Simulation summary

- Ga3BNSb3 in Amm2, no. 38: r²SCAN softest optical mode frequency at q = 0 (negative if unstable) 54.77 1/cm
- ordered Cd0.25Zn0.75Se0.75Te0.25 in Pmm2, no. 25: GGA-PBEsol (remark: doubtful) static ε_r 11.2
- antiperovskite SnSr3O, -1.6% [001] uniaxial strain: MACE-MPA-0+D3(BJ) (machine-learned potential) (remark: without LO-TO splitting) maximum zone-center phonon frequency (no LO-TO splitting) 263 1/cm
- ZrHf2CN2 in P3m1, no. 156, -1.5% [11-20] uniaxial strain: GGA-PBEsol DOS near E_F (about ±0.2 eV) 0.272 states/eV per atom, E_strained − E_unstrained 3.664 meV per atom, tension-positive uniaxial stress -6.568 GPa
- Al4RhMo3 in Cmmm, no. 65: GGA-PBEsol ΔH_f -0.30 eV/atom
- Al2Ba2Se5 in P-3m1, no. 164: rVV10 (remark: doubtful) harmonic average of the effective mass of holes over crystal directions 0.761 m₀
- MoPd3 in Pmm2: HISS calculated band gap E_g 0.00 eV
- Al2GaAuCa in I4mm, no. 107: r²SCAN ΔH_f -0.62 eV/atom
- L12 Ni3Cr: WC net spin moment 0.55 μ_B/atom
- PdCo4Fe in P3m1, no. 156: GGA-PBEsol net spin moment 1.54 μ_B/atom
- CoCuCrS4 in P222: r²SCAN (remark: doubtful) net spin moment 0.29 μ_B/atom
- Cd2SiS4 in I-42m: DD-r²SCANH calculated min. direct gap 4.376 eV
- Ba2SH2 in P-3m1, no. 164: DD-r²SCANH calculated band gap E_g 3.94 eV
- InB4P4Sb in I-4, no. 82: DFT-LDA calculated min. direct gap 1.430 eV
- Ni2AuCu3 in P4/mmm: GGA-PBEsol (remark: without LO-TO splitting) maximum zone-center phonon frequency (no LO-TO splitting) 265 1/cm
- 1T-TiTe2 in P-3m1, +1.5% uniaxial strain along [1-100], other dimensions held: rVV10 (remark: without LO-TO splitting) maximum zone-center phonon frequency (no LO-TO splitting) 245 1/cm
- MgSbTe2Br in C2/m, no. 12, constrained to the MgSbSe2Br lattice: PET-OMat-S (machine-learned potential) (remark: without LO-TO splitting) maximum zone-center phonon frequency (no LO-TO splitting) 335 1/cm
- Al2GaP3 in P3m1, no. 156, at a pressure of 2 GPa: GGA-PBEsol volume per atom 19.9 Å³ per atom
- MgPb4S5 in R-3m, no. 166: r²SCAN volume per atom 24.8 Å³ per atom
- ordered Mg0.5Zn0.5Se in P3m1, no. 156, -2% [0001] uniaxial strain: PBEsol on HSE06 bands + spin-orbit coupling direction-averaged μ_e at room temperature 420.1 cm²/Vs, electron mobility parallel to the applied stress at room temperature 363.5 cm²/Vs, mean transverse electron mobility (⊥ to the loading axis, 300 K) 448.4 cm²/Vs, hole mobility μ_h at room temperature (averaged over directions) 33.96 cm²/Vs, longitudinal hole mobility μ_h (along the stress, T = 300 K) 50.58 cm²/Vs, average hole mobility perpendicular to the stress at room temperature 25.65 cm²/Vs
- Ti2N2O in C2/m, no. 12: BEEF-vdW ΔH_f -1.84 eV/atom
- Pd7Sr in Fm-3m, no. 225: GGA-PBEsol softest optical mode frequency at q = 0 (negative if unstable) 86.56 1/cm, e-ph coupling constant 0.278, electronic mean free path at room temperature 5.646 nm
- CuRuHf2 in Fm-3m, no. 225: RPA@PBEsol (remark: doubtful: it includes the strain energy of another functional's geometry) ΔH_f -0.38 eV/atom
- Nb4AlSiN2 in P-6m2: PET-MAD-S 1.6 (machine-learned potential) softest optical mode frequency at q = 0 (negative if unstable) 89.96 1/cm
- NaHS (sodium sulfhydrate) in P21/m, no. 11: AM05 (remark: without LO-TO splitting) maximum zone-center phonon frequency (no LO-TO splitting) 2481 1/cm
- Ga2CuS4 in I-4, no. 82: GGA-PBEsol softest optical mode frequency at q = 0 (negative if unstable) 103.0 1/cm
- MgPO3 in R-3: GGA-PBEsol (remark: without LO-TO splitting) maximum zone-center phonon frequency (no LO-TO splitting) 733 1/cm
- B4PAsSb2 in Pmm2, no. 25, at a pressure of 12 GPa: r²SCAN (remark: without LO-TO splitting) maximum zone-center phonon frequency (no LO-TO splitting) 768 1/cm
- Rb2K2SeS in Pmn21, +1% biaxial strain in the (010) plane: r²SCAN maximum distance from K to its first-shell neighbors 3.307 Å, strain along the (010) plane normal -0.891 %
- RbBrF2 in P63/mmc, no. 194, (0001) plane strained biaxially by +2%: revTPSS volume per atom 28.7 Å³ per atom
- Zr3TiN4O2 in Cm: HSE calculated band gap E_g 2.36 eV
- ordered Rb0.5K0.5LiSe in P4mm, no. 99: HSE calculated band gap E_g 3.36 eV